Formula	Symmetry	Functional	Heat of formation [eV/atom]
CsSn7Se14	#148	r²SCAN+rVV10	-0.5
NaBaAgSiO4	P-421m	r2SCAN	-2.4
Cu2Si7O15	P21	HSEsol	-2.7
YAu3	#63	r2SCAN	-0.7